Calculated properties

dangling bond on an As atom bonded to two Ga atoms and one In atom close to the In0.5Ga0.5As(110)/Al2O3 interface, 1.1 Å into the In0.5Ga0.5As from interface 2, the lower (110) face of In0.5Ga0.5As against Al2O3, total charge 0, reaction: As-H + H2O → As-OH + H2; DFT (r2SCAN) (remark: one path at one site in one model; an end point may not be fully relaxed; not checked against measurements); energy of the final configuration relative to an isolated uncharged passivated centre and one H2O molecule in vacuum: 0.59 eV